Calculated properties

tetragonal Ti2Cu3 [I4/mmm] | r2SCAN+D3(BJ)-ATM | theoretical bandgap 0.00 eV